Simulation summary

compound  space group  system  method  remark  result
MnBi2Te4  R-3m  sheet, 1 layer  DFT (LDA)  -  electron affinity χ 4.2 eV
HfTi2VO8  Cmmm  neutral Ti vacancy (Vac(Ti)), pure-element reservoirs, 24-atom supercell  DFT (PBEsol)  -  E_f 10.8 eV
bismuth antimonate  Cmmm  neutral Bi vacancy (V(Bi)), 24-atom host supercell  DFT (r2SCAN)  -  mean outward relaxation of the nearest neighbours around the defect 0.003 Å; largest displacement magnitude among host-lattice atoms 0.308 Å
CdHgSTe  P3m1  (11-20) surface, 6.5 Å film  DFT (LDA)  -  valence band maximum below the vacuum level 5.7 eV
V2AlC MAX phase  P63/mmc  -  DFT (r2SCAN)  -  density of electronic states g(E) within roughly 0.2 eV on either side of the Fermi level 0.564 states/eV per atom
Ge2Si  C2/m  -  DFT (PBE)  doubtful: it includes the strain energy of another functional's geometry  ΔE_f 0.0 eV/atom
In2GaAlO4  P-3m1  -  DFT (PBEsol)  -  unit-cell parameter a 2.947 Å; cell parameter along the c axis 12.99 Å
Na2Si2Se5  Cmcm  neutral interstitial H atom (H(i)), pure-element reservoirs, 36-atom supercell  DFT (PBEsol)  -  E_f 2.0 eV
In7As6Sb  I-4m2  neutral As on the In site (As(In)) (site 4 of 4), pure-element reservoirs, 28-atom supercell  PBE+D3  doubtful: it includes the strain energy of another functional's geometry  E_f 1.3 eV
Ge4SnSiN8  R3m  neutral N vacancy (V(N)) (next to 2 Ge, 1 Si and 1 Sn), 28-atom host supercell  DFT (PBEsol)  -  calculated largest gap near E_F 0.414 eV; calculated gap between the highest occupied and lowest unoccupied levels 0.000 eV
SrHfBi6  P4/mmm  -  DFT (PBEsol)  -  calculated bandgap 0.0 eV
LaPd2Sb2  P4/nmm  Ge on the Sb site (Ge(Sb)) (5-fold site), Ge doping level: 25%  DFT (r2SCAN)  -  unit-cell parameter a 4.598 Å; cell parameter along the c axis 10.47 Å; mean distance between the dopant and its 5 nearest neighbours 2.565 Å; volumetric strain based on volume per atom -3.744 %
cupric oxide  P6_3mc  Cl on the O site (Cl(O)), site fraction 1/18  DFT (PBEsol)  -  density of electronic states g(E) within roughly 0.4 eV on either side of the Fermi level 1.027 states/eV per atom
Rb2Cs2PCl  R-3m  Se on the Cl site (Se(Cl)), site fraction 1/4  DFT (r2SCAN)  -  calculated largest gap near E_F 0.281 eV; calculated gap between the highest occupied and lowest unoccupied levels 0.000 eV
SnGe3Si2N8  Pm  neutral Sn-on-Si antisite (site 2 of 2), 28-atom cell  DFT (PBE)  -  mean outward relaxation of the nearest neighbours around the defect 0.208 Å; largest displacement magnitude among host-lattice atoms 0.489 Å
Pt2Mo-type VNi2  Immm  (001) face, 11.3 Å thick film  MACE-MPA-0 (machine-learned potential)  -  specific surface energy 2.6 J/m^2
FeIBr  -  2D sheet  DFT (LDA)  -  calculated bandgap 0.0 eV
indium  I4/mmm  Ga at a substitutional site (Ga(In)), Ga doping level: 12.5%  DFT (PBE)  -  unit-cell parameter a 3.399 Å; cell parameter along the c axis 4.569 Å; mean distance between the dopant and its 12 nearest neighbours 3.343 Å; volumetric strain based on volume per atom -3.624 %
Al5PAs4  I-4m2  (100) surface, 6.0 Å film  DFT (LDA)  -  calculated bandgap 0.2 eV
nickel monosilicide  -  (001) slab, around 11 Å in thickness  DFT (PBE)  -  density of electronic states g(E) within roughly 0.2 eV on either side of the Fermi level 0.407 states/eV per atom
SC16 aluminum arsenide  -  (001) face, 10.4 Å thick film  DFT (r2SCAN)  -  specific surface energy 0.6 J/m^2
ZnSnSbP  Cc  -  DFT (r2SCAN)  -  cell volume per atom 27 A^3/atom
MgYGa  P-62m  (10-10) face, 6.2 Å thick film  DFT (LDA)  -  mean nearest-neighbour distance 2.769 Å; film thickness (nucleus to nucleus) 4.761 Å; minimum interatomic distance 2.695 Å
Sb2SSeTe  R3m  -  r²SCAN+D4  doubtful: it includes the strain energy of another functional's geometry  ΔE_f -0.2 eV/atom
CuAl2-type Zr2Ni  -  (101) face, 6.0 Å thick film  DFT (LDA)  -  work function Φ 3.8 eV
GeTiO4  Pmmm  -  PW91  doubtful: it includes the strain energy of another functional's geometry  ΔE_f -2.3 eV/atom
trinickel tetrasulfide  I4_1/amd  -  r²SCAN+rVV10  -  density of electronic states g(E) within roughly 0.4 eV on either side of the Fermi level 0.576 states/eV per atom
Sn2S3Se  Imm2  (110) surface, 15.7 Å film  DFT (PBEsol)  -  electron affinity χ 5.4 eV
PtPdSi  I-4m2  neutral Pt on the Si site (Pt(Si)), (001)-oriented, in-plane biaxial strain of +3%, supercell size 24 atoms  DFT (PBEsol)  -  mean outward relaxation of the nearest neighbours around the defect 0.125 Å; largest displacement magnitude among host-lattice atoms 0.140 Å
Pb2SnS2Se  P3m1  (11-20) face, 6.4 Å thick film  HSE06@PBE  -  valence band maximum below the vacuum level 4.6 eV
Al4As3P  P-43m  Sn on the Al site (Sn(Al)), site fraction 1/16  SevenNet-0+D3(BJ) (machine-learned potential)  -  substitution energy E_sub 0.9 eV
NbMoCN  P3m1  -  SevenNet-0 (machine-learned potential)  -  G_VRH 93.99 GPa; isotropic Young's modulus in the Voigt–Reuss–Hill (VRH) scheme 257.2 GPa; C11 398.1 GPa; C12 232.5 GPa; C13 292.1 GPa; C33 613.7 GPa